Calculated properties

## Ag3Cu5O4 (No. 8), +3% (001) biaxial strain
HSE06+D3(BJ) results
calculated minimum direct band gap: 1.393 eV

## LuAlZr2O7 (No. 74)
BLYP results
calculated E_gap: 1.23 eV

## cubic BaSnO3 (Pm-3m)
PBEsol results
calculated E_gap: 0.82 eV
measured: band gap = 3.1 eV (perovskite)

## MnRh3B2C2 (No. 187)
LDA results
lattice parameter a: 3.166 angstrom
length of lattice vector c: 8.575 angstrom
density ρ: 9.131 g/cm³
average nearest-neighbour interatomic distance: 1.964 angstrom
shortest C–X distance (X in the first shell): 1.537 angstrom
largest C–ligand distance in the first coordination shell: 1.537 angstrom